First-principles data

Task: estimate the optB88-vdW//rev-vdW-DF2 result for CHCHO* on Ru(0001) (remark: the same calculation in rev-vdW-DF2 missed its lab check).
Answer: formation energy relative to CH$_4$(g), H$_2$O(g) and H$_2$(g) 1.74 eV

Q: What does r²SCAN+rVV10//rev-vdW-DF2 give for MoO2(acac) adsorbed on Mo(111) (acac: acetylacetonate) (remark: the same calculation in rev-vdW-DF2 missed its lab check)?
A: The E$_{form}$ using solid Mo and CH$_4$, H$_2$O and H$_2$ gases as references is -0.05 eV.

Q: What does r2SCAN give for O_i in amorphous InGaZnO$_4$ with a low mass density of 4.75 g/cm³ (at a site where it rests at charge 0 as a peroxide ion, with O bonded to Ga at 1.94 Å, Zn at 2.21 Å, and O bonded to Ga at 2.05 Å, In at 2.21 Å, Fermi level at the conduction band minimum, against ½O2) (remark: a learned potential made the glass; not checked against measurements, and a related check on crystals missed; one site in one model)?
A: The ΔE$_f$ (charge 0) is 0.64 eV.

Q: What does r²SCAN+rVV10//rev-vdW-DF2 give for CH3C(CH3)NCHC adsorbed on Si-terminated CoSi2(111) (remark: the same calculation in rev-vdW-DF2 missed its lab check)?
A: The formation energy relative to CH$_4$(g), NH$_3$(g) and H$_2$(g) is 5.84 eV.